crystal  symmetry  case  functional  remark  result
monoclinic Rb3Cu8S6  C2/m, #12  r2SCAN-relaxed structure, b < c < a  LAK + Boltzmann transport with a constant mean free path  the same calculation in r2SCAN missed its lab check; so anisotropic that a polycrystal's value can lie far from the mean  ordinary weak-field Hall coefficient at 295 K (negative if electron-like) (averaged over directions) -3.14 ×10⁻¹⁰ m³/C
amorphous Al2O3 with 7.2×10¹⁴ OH/cm²  -  reaction O-H* + AlMe2(OiPr) → O-AlMe(OiPr)* + CH4 (AlMe2(OiPr) = isopropoxodimethylaluminium) at a full inhibitor layer of bis(dimethylamino)dimethylsilane (bound by SiMe2(NMe2)2 + H* → SiC4H12N* + C2H7N; 1.8 per nm²), 1.11 nm² surface unit cell, gas-phase pressure of 10 Pa  transition-state theory on ωB97M-V//r2SCAN+rVV10  not checked against measurements; one patch of a glass that a learned potential made; the slab has a lower form; with estimated vibrations  Arrhenius activation energy of the reaction from the adsorbed state (250 °C) 1.01 eV; log10 of the rate constant of the reaction from the adsorbed state in s⁻¹ (250 °C) 3.4; log10 of the reverse rate constant in s⁻¹ (250 °C) -6.1; log10 of the reaction probability per collision (250 °C) -0.1
a-Si3N4 with an areal density of 4.3 per nm² for NH2 and 4.3 per nm² for NH  -  reaction N-H* + SiH3Cl → N-SiH2Cl* + H2, 1.16 nm² surface unit cell, gas-phase pressure of 10 Pa  transition-state theory on r2SCAN+rVV10  this method missed its lab check on sticking probabilities; its edge-sharing tetrahedra may be unusually reactive; one patch of a glass that a learned potential made; other bonds change too; the slab has a lower form; with estimated vibrations  log10 of the prefactor of the reaction from the adsorbed state in s⁻¹ (250 °C) 12.9; log10 of the rate constant of the reaction from the adsorbed state in s⁻¹ (250 °C) -0.8
TiAlN2  I41/amd  H trapped at a vacancy of Al  PBEsol on rescaled r2SCAN geometries  not checked against measurements; the lone vacancy reconstructs, with one Ti atom moved from its own site to a site of Al  log10 of the vacancies per host atom needed to trap half of the H (100 °C) -30.0; log10 of the vacancies per host atom needed to trap half of the H (400 °C) -16.6; log10 of the vacancies per host atom needed to trap half of the H (800 °C) -10.4
AlN  -  Ge-on-N substitution (Ge_N), charge +1, spin 1, about Cs symmetry, nucleus: Al with 4 N at 1.86 to 2.28 Å and 1 Ge at 2.42 Å, 2.42 Å from the atom with the most spin  DD-PBE0 on HSE06 geometries  the isotropic part lacks core polarization  isotropic ²⁷Al hyperfine coupling a -5.50 MHz; axial ²⁷Al hyperfine coupling b (A∥ = a + 2b) 6.81 MHz
reaction CrO2Cl2(g) + Si2H6(g) → CrO2(SiH3)Cl(g) + SiH3Cl(g)  -  -  transition-state theory with Eckart tunneling on ωB97M-V//ωB97X-D3(BJ)  not checked against measurements  log10 of the reaction probability per collision (100 °C, high-pressure limit) -25.1; log10 of the reaction probability per collision (200 °C, high-pressure limit) -20.9; log10 of the reaction probability per collision (300 °C, high-pressure limit) -18.2; log10 of the reaction probability per collision (400 °C, high-pressure limit) -16.2
the gas-phase dissociative electron attachment e⁻ + MoOClI → MoOCl⁻ + I  -  -  r2SCAN-D4//ωB97X-D3(BJ)  not checked against measurements; a ground state's spin is unsure  thermochemical threshold energy at 0 K 1.86 eV
cubic RuAl  Pm-3m, #221  tensile axis ∥ [100], all other σij = 0  PBEsol  the same calculation in r2SCAN missed its lab check  ideal tensile strength (first peak of the true stress) 23.4 GPa